Simulation summary

SiC (space group F$\bar{4}$3m), Al interstitial at the Si-core Lomer dislocation, Burgers vector 1/2⟨110⟩, line along ⟨110⟩, glide plane (001), core structure: 5/7 ring, one defect per 12.3 Å of line | r2SCAN (remark: this method missed its lab check in Si; the crystal between the cell's cores is strongly sheared) | segregation energy to the dislocation with E$_{F}$ at VBM + 0.34 eV, sign chosen so that positive means attraction: 3.20 eV | segregation energy to the dislocation with E$_{F}$ at VBM + 1.66 eV, sign chosen so that positive means attraction: 5.41 eV
GaAs (space group F-43m), Ge on As's site at the Ga core of the 90° Shockley partial, Burgers vector 1/6⟨112⟩, line along ⟨110⟩, glide plane (111), core structure: glide set, with the double-period reconstruction, one defect per 16.0 Å of line | HSE06 on r²SCAN geometries (remark: the same calculation in r2SCAN missed its lab check in Si; includes the potential of a charged line, which depends on the cell) | segregation energy to the dislocation with E$_{F}$ at VBM + 0.45 eV, sign chosen so that positive means attraction: 0.73 eV | segregation energy to the dislocation with E$_{F}$ at VBM + 1.19 eV, sign chosen so that positive means attraction: 0.10 eV